Q: What does LAK + Landauer transport give for the Σ81 (778)[1-10] symmetric tilt grain boundary in bcc W (remark: the same calculation in r2SCAN missed its lab check)?
A: The areal resistance is 1.56 fΩ m², the mean electron reflection probability is 53.4 % and the Landauer conductance per unit area is 0.3424 ×10¹⁵ S/m².

Q: What does r²SCAN + Landauer transport give for the Σ61 (954)[-111] symmetric tilt grain boundary in bcc Mo (remark: this method missed its lab check; may not be converged)?
A: The areal resistance is 0.715 fΩ m², the mean electron reflection probability is 46.1 % and the Landauer conductance per unit area is 0.6444 ×10¹⁵ S/m².

Task: estimate the LAK + Landauer transport result for the Σ5 (740)/(810)[001] asymmetric tilt grain boundary in fcc Cu (remark: the same calculation in r2SCAN missed its lab check).
Answer: areal resistance 0.200 fΩ m², average probability that an electron coming from the (740) grain is reflected 20.0 %, average probability that an electron coming from the (810) grain is reflected 17.1 % and Landauer conductance per unit area 0.9256 ×10¹⁵ S/m²

Task: estimate the PBEsol + Landauer transport result for the Σ41 (443)[1-10] symmetric tilt grain boundary in fcc Al (remark: the same calculation in r2SCAN missed its lab check).
Answer: areal resistance 0.280 fΩ m², mean electron reflection probability 29.2 % and Landauer conductance per unit area 1.041 ×10¹⁵ S/m²

Q: What does r²SCAN + Landauer transport give for the (109)[010] symmetric tilt grain boundary in C11b MoSi2 (remark: this method missed its lab check on pure metals' clean boundaries; sensitive to the cell, as the crystal has few channels; may not be converged)?
A: The areal resistance is 8.94 fΩ m², the mean electron reflection probability is 53.7 % and the Landauer conductance per unit area is 0.06006 ×10¹⁵ S/m².

Q: What does r²SCAN + Landauer transport give for the Σ9 (110) twist grain boundary in fcc Ir (remark: this method missed its lab check; may not be converged)?
A: The areal resistance is 0.548 fΩ m², the mean electron reflection probability is 52.4 % and the Landauer conductance per unit area is 0.9563 ×10¹⁵ S/m².

Task: estimate the PBEsol + Landauer transport result for the asymmetric 27.8° grain boundary (2 -8 7)/(-10 4 1) (Σ13) in CsCl-type RuAl (remark: the same calculation in r2SCAN missed its lab check on pure metals' clean boundaries; a lower structure may exist; a form of nearly equal energy has another resistance).
Answer: areal resistance 1.40 fΩ m², average probability that an electron coming from the (2 -8 7) grain is reflected 65.9 %, average probability that an electron coming from the (-10 4 1) grain is reflected 64.8 % and Landauer conductance per unit area 0.4667 ×10¹⁵ S/m²

Q: What does LAK + Landauer transport give for the fcc Rh(111) / 28.4 O atoms per nm² / fcc Rh(111) junction (listed from the bottom up, close-packed rows parallel, the two leads twinned) (remark: the same calculation in r2SCAN missed its lab check on sharp joins of pure metals; an idealized interface)?
A: The areal resistance is 7.76 fΩ m², the mean electron reflection probability is 94.5 % and the Landauer conductance per unit area is 0.1218 ×10¹⁵ S/m².

Q: What does LAK + Landauer transport give for the asymmetric 48.9° grain boundary (1 -4 0)/(-10 -2 7) (Σ51) in CsCl-type IrAl (remark: the same calculation in r2SCAN missed its lab check on pure metals' clean boundaries; may not be converged)?
A: The areal resistance is 10.5 fΩ m², the average probability that an electron coming from the (1 -4 0) grain is reflected is 75.2 %, the average probability that an electron coming from the (-10 -2 7) grain is reflected is 74.7 % and the Landauer conductance per unit area is 0.07108 ×10¹⁵ S/m².

Q: What does LAK + Landauer transport give for hcp Ru(0001) on both sides of 3.5 S atoms per nm² (listed from the bottom up, close-packed rows parallel) (remark: the same calculation in r2SCAN missed its lab check on sharp joins of pure metals; an idealized interface)?
A: The areal resistance is 0.376 fΩ m², the mean electron reflection probability is 39.1 % and the Landauer conductance per unit area is 1.040 ×10¹⁵ S/m².

Task: estimate the r²SCAN + Landauer transport result for the L12 Al3Sc(111) / 3.5 N atoms per nm² / L12 Al3Sc(111) junction (listed from the bottom up, close-packed rows parallel, the two leads twinned) (remark: this method missed its lab check on sharp joins of pure metals; an idealized interface).
Answer: areal resistance 1.70 fΩ m², mean electron reflection probability 47.8 % and Landauer conductance per unit area 0.2815 ×10¹⁵ S/m²

Task: estimate the PBEsol + Landauer transport result for the Si-rich antiphase boundary on (1 1 1) with displacement vector 1/2[1 0 0] in fluorite NiSi2 (remark: the same calculation in r2SCAN missed its lab check on pure metals' clean boundaries).
Answer: areal resistance 0.949 fΩ m², mean electron reflection probability 36.8 % and Landauer conductance per unit area 0.3881 ×10¹⁵ S/m²